RuO<sub>2</sub> (P4<sub>2</sub>/mnm) | DFT-HSE06 (remark: without LO-TO splitting) | ω<sub>max</sub>(Γ): 716 cm⁻¹ [observed: highest zone-centre phonon = 716 cm⁻¹ (rutile, single crystal, B2g, highest of Raman-active modes only, Raman scattering)]
rock-salt HfN, [001], [110] shear strain component = +5.4% | DFT-PBEsol (remark: without LO-TO splitting) | ω<sub>max</sub>(Γ): 513 cm⁻¹
Li3Nb2BiO9 (P-3m1) | MACE-MPA-0 (machine-learned potential) (remark: without LO-TO splitting) | ω<sub>max</sub>(Γ): 852 cm⁻¹
HfIn<sub>2</sub>Ga (I-4m2) | HISS (remark: without LO-TO splitting) | ω<sub>max</sub>(Γ): 183 cm⁻¹